DFT (PBEsol) gives Li2Ni4As3P (space group Amm2) a mean interatomic distance between arsenic and its 5 nearest neighbouring atoms of 2.333 angstrom.

TM predicts that GeLaPRu2 (space group I4mm, tetragonal) has a V/N of 17.5 A^3/atom.

HSE06 hybrid DFT gives O8Pb2SiSn (space group C2/m, monoclinic) a V/N of 11.7 A^3/atom.

DFT-LDA gives AlGa3N3Sb (space group Cm, monoclinic) a density of states N(E) averaged over approximately EF ± 0.2 eV of 0.053 states/eV per atom.

DFT (PBEsol) predicts that intermetallic PtCu2Al2 (space group Cm, monoclinic) has a resistivity ρ at 300 K of 11.0 μΩ-cm.

r2SCAN meta-GGA gives Gd3TiO (space group P-4m2) a density of states N(E) averaged over approximately EF ± 0.4 eV of 0.929 states/eV per atom, a degree of spin polarisation around EF of 4.83 % and a highest spin magnetic moment among all atomic sites of 7.147 Bohr magnetons.

HSEsol gives LiF2 (space group P-1) a calculated minimum direct band gap of 4.393 eV.

DFT (PBEsol) gives CHf4N3 (space group Amm2, orthorhombic) a compression modulus of 242 GPa.